PBE run on PtPdSe2S2, sheet, uniaxial strain of +1.5% parallel to the shortest primitive vector finished: E_vac − E_VBM = 5.36 eV
PBE run on WMoTe4, sheet finished: E_vac − E_VBM = 4.74 eV